## one H atom on free-standing monolayer h-BN with a Stone-Wales defect, the relaxed defect's two sides differ, and one is called the upper, at the transition state for passing through
r²SCAN+rVV10 results
remark: the atom heals the defect
theoretical HOMO–LUMO gap at the Γ point in a periodic sheet of 72 atoms: 1.66 eV

## one N2 molecule on free-standing monolayer 1H-MoS2 with a vacancy of one Mo and three of its S neighbours (cut from the upper face), chemisorbed
HSE06-D3(BJ) on r²SCAN+rVV10 geometries results
remark: the defect has reconstructed, with an atom moved to another site; one such state, which may not be the lowest
theoretical HOMO–LUMO gap at the Γ point in a periodic sheet of 77 atoms: 1.36 eV